Simulation summary

crystal, space group, system, functional, remark, result
LiMgPdHg, F-43m, -, optB86b-vdW, -, lowest optical phonon frequency at Γ (imaginary shown as negative) 121.8 cm^-1
NbW₃Se₈, Imm2, "-4.5% [001] uniaxial strain, lateral dimensions fixed", optB88-vdW, doubtful, electronic density of states near the Fermi level (within about 0.4 eV) 0.289 states/eV per atom
Sc₄InN₅, R-3m, "(0001) biaxial strain, ε = -1.6%", DFT (PBE), -, average volume per atom 11.5 Å³ per atom
Al8NAs4Sb3, P3m1, on the lattice of Ga8NAs4Sb3, DFT-LDA, -, electronic density of states near the Fermi level (within about 0.4 eV) 0.076 states/eV per atom
SrPdZnGe2, I-4m2, -, DFT (PBE), -, ΔEf -0.55 eV/atom
KLaV₂O₇, P4/mmm, -, PBE+U, -, total magnetic moment per atom 0.00 μB/atom
YInGa₂O₆, R3, -, DFT (PBEsol), -, ΔEf -2.27 eV/atom
TaNb₅N₆, C2/m, "(001) biaxial strain, ε = -2%", DFT (PBEsol), doubtful, ΔE vs. the undeformed cell 19.86 meV/atom